Computed values

formula, system, functional, remark, IR intensity per cell with the field normal to the surface [km/mol]
α-cristobalite SiO2(101) with a single-silanol density of 4.9 nm⁻², "band of the Si-O stretch of O bonded to Hf and Si (mixed with the Hf-O stretch of O bonded to Hf and Si; one mode per cell) at the reacting site before the step O-HfCl3* + H2 → O-HfHCl2* + HCl (earlier: HfCl4 binds at O-H and loses Cl as HCl), 1.6 nm² cell", r2SCAN+rVV10, not checked against measurements, 320